DFT results

[r2SCAN+U] α-NaFeO2 [R-3m]: Gibbs free energy of OH adsorption = 1.40 eV, OER overpotential = 0.79 V, ΔG(OH* → O*) = 2.02 eV
[r²SCAN] Gd5Ru2O12 [#12]: Gibbs free energy of OH adsorption = 0.26 eV, OER overpotential = 1.03 V, ΔG(OH* → O*) = 1.01 eV, abs(ΔG_O* − ΔG_OH* − 1.6 eV) = 0.59 eV
[r2SCAN+U] MnFe3O5 [#63]: Gibbs free energy of OH adsorption = 0.64 eV, OER overpotential = 0.86 V, ΔG(OH* → O*) = 2.09 eV, abs(ΔG_O* − ΔG_OH* − 1.6 eV) = 0.49 eV
[r2SCAN+U] VO2(M1) [P21/c]: Gibbs free energy of OH adsorption = 0.86 eV, OER overpotential = 1.52 V, ΔG(OH* → O*) = 0.72 eV, abs(ΔG_O* − ΔG_OH* − 1.6 eV) = 0.88 eV
[r²SCAN] KNaPrNbO5 [#129]: Gibbs free energy of OH adsorption = 1.36 eV
[r2SCAN+U] Zn2Fe7O12 [#141]: Gibbs free energy of OH adsorption = 0.74 eV, OER overpotential = 0.72 V, ΔG(OH* → O*) = 1.95 eV, abs(ΔG_O* − ΔG_OH* − 1.6 eV) = 0.35 eV
[r2SCAN+U] Mo4O11 [Pc]: Gibbs free energy of OH adsorption = 0.31 eV, OER overpotential = 1.55 V, ΔG(OH* → O*) = 0.73 eV, abs(ΔG_O* − ΔG_OH* − 1.6 eV) = 0.87 eV